monoclinic HfO2, pair made of nitrogen replacing oxygen and tantalum replacing hafnium, O site type: 3 × Hf at mean 2.08 Å, spin polarization 1 μB at q = +3 and 0 μB at q = +2, metastable minimum used for q = +3 by DD-r²SCAN (remark: one charge is never the lowest (negative U); the pair isn't bound at some charges; the host also self-traps holes; such barriers missed their lab check, and real ones can be far lower) -> classical capture barrier from the configuration-coordinate curves (hole capture at charge +2) 0.04 eV, Marcus capture barrier (hole capture at charge +2) 0.03 eV
3C-SiC, zinc replacing silicon, total magnetic moment 3 μB for q = +1 and 2 μB for q = 0 by DD-r²SCAN (remark: from an extrapolated curve; such barriers missed their lab check, and real ones can be far lower) -> classical capture barrier from the configuration-coordinate curves (electron capture at charge +1) 2.04 eV, classical capture barrier from the configuration-coordinate curves (hole capture at charge 0) 0.03 eV
diamond cubic Si in Fd-3m, Sb on Si's site next to interstitial Si, net spin 0 μB at charge +1 and 1 μB at charge 0, in a metastable form at charge +1 and 0 by HISS (remark: from an extrapolated curve; such barriers missed their lab check, and real ones can be far lower) -> classical capture barrier from the configuration-coordinate curves (electron capture at charge +1) 0.16 eV
rutile TiO2 in P42/mnm, oxygen vacancy, total magnetic moment 1 μB for q = +1 and 2 μB for q = 0 by HSE06 (remark: depends on the cell's size; the host also self-traps holes; from an extrapolated curve; such barriers missed their lab check, and real ones can be far lower) -> classical capture barrier from the configuration-coordinate curves (hole capture at charge 0) 1.49 eV, Marcus capture barrier (hole capture at charge 0) 1.47 eV